Computed values

compound	space group	case	theory	remark	result
ZrTaSn2Se8	#10	-	HSE06+D3(BJ)	-	electronic density of states near the Fermi level (within about 0.4 eV) 0.165 states/eV per atom
Y4Au3Zn	#123	neutral Au vacancy (8-fold site), 32-atom host supercell	LDA	doubtful	electronic density of states near the Fermi level (within about 0.4 eV) 0.751 states/eV per atom
MoRu2Ni	#123	Fe-for-Ru substitution, 1 out of 16	r²SCAN+rVV10	-	electronic density of states near the Fermi level (within about 0.4 eV) 0.724 states/eV per atom; near-EF spin polarization 0.56 %; total spin magnetic moment of the cell 2.589 μ_B; largest atomic spin magnetic moment 2.742 μ_B
AgCu3Zn4	#123	neutral Zn vacancy, 32-atom host supercell	r²SCAN+SOC	-	electronic density of states near the Fermi level (within about 0.4 eV) 0.256 states/eV per atom
Zr2PS2	R-3m	N substituting for S, 1 in 14	BEEF-vdW	-	electronic density of states near the Fermi level (within about 0.4 eV) 0.264 states/eV per atom
Co2NiCuAl4	Pmm2	Pd substituting for Co (site 2 of 2), 1 in 8	optB88-vdW	-	electronic density of states near the Fermi level (within about 0.4 eV) 0.410 states/eV per atom
Ti3CrAl2C2	P3m1	neutral Ti vacancy (site 1 of 3), 32-atom cell	PBEsol	-	electronic density of states near the Fermi level (within about 0.4 eV) 0.549 states/eV per atom; near-EF spin polarization -0.87 %; largest atomic spin magnetic moment 0.468 μ_B
YRuSn3	#107	-	PBEsol	-	electronic density of states near the Fermi level (within about 0.4 eV) 0.406 states/eV per atom
CsRbFeH4	#119	-	PBEsol+SOC	-	electronic density of states near the Fermi level (within about 0.4 eV) 0.770 states/eV per atom; largest atomic spin magnetic moment 2.032 μ_B; maximum magnitude of the site-projected orbital moment 0.197 μ_B
MgCo4Ga3	R-3m	Ge substituting for Ga (8-fold site), 1 in 12	r2SCAN	-	electronic density of states near the Fermi level (within about 0.4 eV) 0.375 states/eV per atom
Y5Rh2Au	Fmmm	In substituting for Au, 1 in 4	HISS	-	electronic density of states near the Fermi level (within about 0.4 eV) 0.641 states/eV per atom
CaScAu4Al2	#166	neutral Sc-on-Ca antisite, 32-atom host supercell	r²SCAN+SOC	-	electronic density of states near the Fermi level (within about 0.4 eV) 0.389 states/eV per atom
NiPd2Tl	#123	-	SOGGA	-	electronic density of states near the Fermi level (within about 0.4 eV) 1.065 states/eV per atom; near-EF spin polarization -31.18 %; largest atomic spin magnetic moment 0.420 μ_B
ScAg8Zn4	#12	neutral Zn-on-Ag antisite (14-fold site), 26-atom host supercell	r2SCAN	-	electronic density of states near the Fermi level (within about 0.4 eV) 0.413 states/eV per atom
Ca4Au3Sb	I4/mmm	Pt substituting for Au (14-fold site), 1 in 12	BEEF-vdW	doubtful	electronic density of states near the Fermi level (within about 0.4 eV) 0.460 states/eV per atom
RhSn4	#142	-	vdW-DF3-opt2	doubtful	electronic density of states near the Fermi level (within about 0.4 eV) 0.394 states/eV per atom
Ni2InSn3	#132	-	r2SCAN	-	electronic density of states near the Fermi level (within about 0.4 eV) 0.339 states/eV per atom
Pb2Sn3HgTe6	#2	Ga-for-Pb substitution, 1 out of 6	LDA	-	electronic density of states near the Fermi level (within about 0.4 eV) 0.333 states/eV per atom
ZrTa2Pt2Se10	P3m1	neutral Cu interstitial, 45-atom cell	HSE06+D3(BJ)	-	electronic density of states near the Fermi level (within about 0.4 eV) 0.125 states/eV per atom
Yb4Os7Ge6	#229	La-for-Yb substitution, 1 out of 8	HSEsol	-	electronic density of states near the Fermi level (within about 0.4 eV) 0.542 states/eV per atom
MgPt6Sn	#123	neutral Mg-on-Sn antisite, 32-atom host supercell	r2SCAN	-	electronic density of states near the Fermi level (within about 0.4 eV) 0.638 states/eV per atom
Fe3Ni	P2/m	-	PBEsol	-	electronic density of states near the Fermi level (within about 0.4 eV) 1.044 states/eV per atom; near-EF spin polarization -26.89 %; largest atomic spin magnetic moment 2.489 μ_B
Ti4Co7Ge3Si3	#160	neutral Ti vacancy (12-fold site), 34-atom host supercell	r2SCAN	-	electronic density of states near the Fermi level (within about 0.4 eV) 0.508 states/eV per atom
rock-salt ScP	#225	S-for-P substitution, 1 out of 27	HISS	-	electronic density of states near the Fermi level (within about 0.4 eV) 0.075 states/eV per atom
HfTa4Nb2C7	#2	neutral Nb vacancy, 28-atom host supercell	PBEsol	-	electronic density of states near the Fermi level (within about 0.4 eV) 0.264 states/eV per atom
SrZn2	#194	Mg-for-Zn substitution (6-fold site), 1 out of 24	HSE06	-	electronic density of states near the Fermi level (within about 0.4 eV) 0.465 states/eV per atom
ScHf3Pt2	#26	-	BLYP	-	electronic density of states near the Fermi level (within about 0.4 eV) 0.701 states/eV per atom
Ti3AgCu4	#25	-	PBEsol	-	electronic density of states near the Fermi level (within about 0.4 eV) 0.801 states/eV per atom
CaAg2GaS4	#121	O-for-S substitution, 1 out of 16	r²SCAN+D3(BJ)	-	electronic density of states near the Fermi level (within about 0.4 eV) 0.226 states/eV per atom
Ca2LaCu4Ga2	#12	-	r2SCAN	-	electronic density of states near the Fermi level (within about 0.4 eV) 0.545 states/eV per atom
YIr6Ge3Si	#187	-	HISS	-	electronic density of states near the Fermi level (within about 0.4 eV) 0.208 states/eV per atom
BaBi4O6Cl2	I4/mmm	I substituting for Cl, 1 in 4	rVV10	-	electronic density of states near the Fermi level (within about 0.4 eV) 0.207 states/eV per atom